Calculated properties

| crystal | case | method | remark | result |
|---|---|---|---|---|
| α-cristobalite SiO2(101) with a single-silanol density of 4.9 nm⁻² | band of the torsion of OH bonded to Si (one mode per cell) at the reacting site before the step Zn-O-H* + HfCl4 → Zn-O-HfCl3* + HCl (earlier: ZnMe2 binds at O-H and loses Me as CH4, then H2O replaces the grafted group's Me with OH, releasing CH4), lateral cell size 1.6 nm² | GGA-PBEsol | not checked against measurements; rough, from few k-points | infrared intensity (per cell, summed over both in-plane directions) 190 km/mol |
| amorphous InGaZnO4 with 6.9 OH per nm² | band of the twist of CH2 bonded to C and O (3 modes per cell) at the reacting site after the step O-H* + Si(OEt)4 → O-Si(OEt)3* + EtOH, 1.2 nm² cell | r2SCAN+rVV10 | not checked against measurements; one small patch, and a learned potential made the glass; the product may have lower forms | infrared intensity (per cell, field normal to the surface) 0.5 km/mol |